Computed values

At the the Bethe-Salpeter equation for an X-ray absorption spectrum (on r2SCAN's bands) level, silver cyanate (AgOCN) (P21/m, monoclinic) shows a BSE absorption cross-section at the first C K-edge peak of 10.1 Mb. At the the Bethe-Salpeter equation for an X-ray absorption spectrum (on r2SCAN's bands) level, carbon subsulfide (C3S2) (Cmce, orthorhombic) shows a BSE absorption cross-section at the first C K-edge peak of 8.60 Mb. At the the Bethe-Salpeter equation for an X-ray absorption spectrum (on r2SCAN's bands) level, La(CN2)F (Cmcm, orthorhombic) shows a BSE absorption cross-section at the first C K-edge peak of 10.4 Mb. According to the Bethe-Salpeter equation for an X-ray absorption spectrum (on r2SCAN's bands), alpha-potassium carbonate has a BSE absorption cross-section at the first C K-edge peak of 8.70 Mb.